Simulation summary

* NaMgBi [Pnma]: HSE06+D3 ΔHf -0.5 eV/atom
* TlVOF₄ [P2₁/c]: r2SCAN+rVV10 pressure coefficient of the mean refractive index 39.70 10⁻³ per GPa, maximum stress-optic coefficient 37.82 per TPa, maximum acousto-optical figure of merit n⁶p²/(ρv³) for longitudinal sound waves 97.5 10⁻¹⁵ s³/kg, max. Brillouin FOM (n⁷p²/ρv) 886 10⁻⁹ m² s/kg
* Tl₂(C₃H₆)(B₁₂H₁₂) [R3]: r2SCAN+rVV10 density 3.01 g/cc, energy of cohesion 4.33 eV/atom
* diantimony tritelluride (Sb₂Te₃) [P-3m1]: r2SCAN+rVV10 ΔHf -0.1 eV/atom [measured: Sb2Te3 (R-3m): formation enthalpy -14 kcal/mol, or -0.121 eV/atom (reduced to 298 K from high-temperature data, EMF)]
* PdPtSi [I-4m2]: PBEsol with the coupling to phonons electronic specific heat coefficient γ 2.73 mJ/(mol K²)
* NaMg₂Pd₂Pt [P4/mmm]: r²SCAN net spin moment 0.0 μB per atom
* NaLi₄AuO₄ [C2/m]: r2SCAN+rVV10 density 4.84 g/cc, energy above the lowest-energy combination of other phases 4 meV per atom, energy of cohesion 3.88 eV/atom
* K4HgAs2 [R-3m]: an independent-particle absorption spectrum (r2SCAN+rVV10, shifted to HSE06's gap) (remark: by direct transitions alone, 0.66 eV above the indirect gap) absorption onset (α = 1 μm⁻¹) 2.08 eV